Computed values

Q: What does DFT (PBEsol) give for Sc4Co (I4/m)?
A: The formation energy is -0.14 eV per atom.

Q: What does PET-OMat-S (machine-learned potential) give for La3Tl3S3Te2Se (Cm)?
A: The formation energy is -1.40 eV per atom.

Q: What does DFT-LDA give for Ir3PtSc4 (I4/mmm) (remark: doubtful: it includes the strain energy of another functional's geometry)?
A: The formation energy is -1.07 eV per atom.

Q: What does LAK give for AsCaSn2 (P4/mmm) (remark: doubtful: it includes the strain energy of another functional's geometry)?
A: The formation energy is -0.19 eV per atom.

Q: What does MS-PBEl give for ordered SrTe0.25Se0.75 (P4/mmm)?
A: The formation energy is -2.04 eV per atom.

Task: estimate the SOGGA11 result for Zn3SSe2 (Cmc21).
Answer: formation energy -0.60 eV per atom

Q: What does DFT-LDA give for AgRbS (P63/mmc)?
A: The formation energy is -0.73 eV per atom.

Task: estimate the HSE06 hybrid DFT result for InLiMg2Se4 (Cm).
Answer: formation energy -1.20 eV per atom